Simulation summary

formula	method	remark	result
V_O in a-Sn-Zn-O (Sn:Zn = 1:1)	r2SCAN	a learned potential made the glass; probably too shallow; leaves out levels buried in the valence band; some of its traps are shallow in r2SCAN, and may ionise in a larger cell	SD over sites of the filled KS defect level, q = 0 0.35 eV
interstitial H in amorphous In-Ga-Sn oxide (In:Ga:Sn = 4:1:1)	DD-PBE0	a learned potential made the glass; not checked against measurements; leaves out levels buried in the valence band; some of its traps are shallow in r2SCAN, and may ionise in a larger cell	std. dev. over sites of the occupied Kohn-Sham defect eigenvalue, charge -1, hydroxyl adjacent to two trapped electrons 0.52 eV
interstitial hydrogen in amorphous indium tin zinc oxide (In:Sn:Zn = 1:1:1)	r2SCAN	a learned potential made the glass; not checked against measurements; leaves out levels buried in the valence band; some of its traps are shallow in r2SCAN, and may ionise in a larger cell	std. dev. over sites of the occupied Kohn-Sham defect eigenvalue, charge -1, hydroxyl adjacent to two trapped electrons 0.31 eV
a-SnO$_{2}$:H_i	HISS	a learned potential made the glass; not checked against measurements; leaves out levels buried in the valence band; some of its traps are shallow in r2SCAN, and may ionise in a larger cell	std. dev. over sites of the occupied Kohn-Sham defect eigenvalue, charge -1, hydroxyl adjacent to two trapped electrons 0.62 eV
V_O in a-Ga-Sn-Zn-O (Ga:Sn:Zn = 1:2:4)	r2SCAN	a learned potential made the glass; probably too shallow; leaves out levels buried in the valence band; some of its traps are shallow in r2SCAN, and may ionise in a larger cell	SD over sites of the filled KS defect level, q = 0 0.26 eV
V_O+H complex in a-InZnO with In:Zn = 1:5	DD-PBE0	a learned potential made the glass; not checked against measurements; leaves out levels buried in the valence band; some of its traps are shallow in r2SCAN, and may ionise in a larger cell	SD over sites of the filled KS defect level, q = -1 0.42 eV